Calculated properties

| formula | space group | case | functional | remark | result |
|---|---|---|---|---|---|
| GaSb | - | Si_Sb, with the pure elements as reservoirs | HSE06 | an unsure finite-size correction; not checked against measurements | midgap formation energy 0.53 eV; equilibrium charge state for a mid-gap Fermi level -1 e; defect formation energy at the valence band maximum (q = -1) 0.97 eV |
| B3 AlP | - | W_i, with the pure elements as reservoirs | rev-vdW-DF2 with HSE06 band edges | a lower state may be missing; not checked against measurements | midgap formation energy 3.94 eV; equilibrium charge state for a mid-gap Fermi level 1 e |
| GaAl7N8 | Cm | interstitial Co, an ordered alloy, with the pure elements as reservoirs | rev-vdW-DF2 with HSE06 band edges | a lower state may be missing; not checked against measurements | midgap formation energy 5.30 eV; equilibrium charge state for a mid-gap Fermi level 1 e |
| 2H-MoSe2 | P63/mmc, #194 | Al_i, with the pure elements as reservoirs | rev-vdW-DF2 with HSE06 band edges | a lower state may be missing; not checked against measurements | midgap formation energy 1.49 eV; equilibrium charge state for a mid-gap Fermi level 1 e |
| 2H-WSe2 | - | Ni_W, in the growth that favours it most, with chemical potentials relative to the elements of -0.5 eV for Ni and -1.26 eV for W | r²SCAN+rVV10 with HSE06 band edges | not checked against measurements | midgap formation energy 2.66 eV |
| monoclinic As2Se3 | P21/c, #14 | Ti_i, with the pure elements as reservoirs | HSE06 | a lower state may be missing; a hybrid suits this metal reservoir poorly; not checked against measurements | midgap formation energy -0.92 eV; equilibrium charge state for a mid-gap Fermi level 0.00 e; defect formation energy at the valence band maximum (q = +3) -3.35 eV; defect formation energy at the valence band maximum (q = +2) -2.96 eV; defect formation energy at the valence band maximum (q = 0) -0.92 eV; defect formation energy at the valence band maximum (q = -2) 2.37 eV |
| InAs | - | vanadium at the In position, with the pure elements as reservoirs | rev-vdW-DF2 with HSE06 band edges | not checked against measurements | midgap formation energy 0.84 eV; equilibrium charge state for a mid-gap Fermi level 0.00 e |
| cubic diamond (carbon) | - | substitutional erbium, chemical potentials referenced to the elemental phases | HSE06 | not converged with the cell's size; the guest's 4f shell is frozen; not checked against measurements | midgap formation energy 16.08 eV; equilibrium charge state for a mid-gap Fermi level -1 e; defect formation energy at the valence band maximum (q = +2) 15.27 eV; defect formation energy at the valence band maximum (q = +1) 15.44 eV; defect formation energy at the valence band maximum (q = 0) 16.45 eV; defect formation energy at the valence band maximum (q = -1) 18.73 eV |
| tetragonal PbTiO3 | P4mm | Al on Ti's site, with the pure elements as reservoirs | rev-vdW-DF2 with HSE06 band edges | not checked against measurements | midgap formation energy 1.37 eV; equilibrium charge state for a mid-gap Fermi level -1 e |
| diamond cubic Si | Fd-3m | Ca on Si's site, with the pure elements as reservoirs | HSE06 | not converged with the cell's size; not checked against measurements | midgap formation energy 3.40 eV; equilibrium charge state for a mid-gap Fermi level 0.00 e; defect formation energy at the valence band maximum (q = +1) 2.95 eV; defect formation energy at the valence band maximum (q = 0) 3.40 eV; defect formation energy at the valence band maximum (q = -1) 4.00 eV; defect formation energy at the valence band maximum (q = -2) 4.92 eV |
| ferroelectric LiNbO3 | - | Mo_Li, with the pure elements as reservoirs | r²SCAN with HSE06 band edges | an unsure finite-size correction; not checked against measurements | midgap formation energy -0.80 eV; equilibrium charge state for a mid-gap Fermi level 5 e |
| ZnSe | - | Mg_Zn, with the pure elements as reservoirs | r²SCAN with HSE06 band edges | not checked against measurements | midgap formation energy -1.12 eV; equilibrium charge state for a mid-gap Fermi level 0.00 e |